DFT results

formula	system	functional	remark	aluminum 2p3/2 core-electron binding energy shift (ΔCEBE) from the same level in the substrate [eV]	Al 2p3/2 initial-state shift vs. the substrate line [eV]	final-state contribution to the Al 2p3/2 core-level shift relative to the substrate peak [eV]
bare AlN(10-10)	surface Al atom (bonded to 3 N, and to C of the adsorbate; 0.1 Å above the adsorbate-free surface's top heavy atom) beside intact adsorbed AlEt3, coverage 1.08 per nm²	r²SCAN ΔSCF on r²SCAN+rVV10 geometries	its lab check passed, but had no case like this; partly dissociated, with a bond stretched by over 18%; at best metastable, as a reacted form is lower	0.59	0.53	0.06
bare a-Al2O3 surface	surface Al atom (bonded to 3 O, and to N of the adsorbate; 0.2 Å below the adsorbate-free surface's top heavy atom) beside intact adsorbed NH3, at a coverage of 0.90/nm²	r²SCAN ΔSCF on r²SCAN+rVV10 geometries	one small patch, and a learned potential made the glass	-0.63	-1.03	0.40